First-principles data

* otherwise H-covered Si(001) with a (2×1) reconstruction, reaction GeH4(g) → GeH3* + H* (dissociative adsorption; GeH3 goes to the Ge atom and H to the Si atom) at the two atoms of one dimer (bare Si and bare Ge), 2.36 nm² simulation cell: r²SCAN+rVV10 d(Ge–Ge) at the TS (bond formed) 2.96 Å, d(H–Si) at the TS (bond formed) 1.58 Å, transition-state interatomic distance of the Ge–H bond broken in the reaction 1.86 Å, minimum possible magnitude of the imaginary frequency at the saddle point 212 1/cm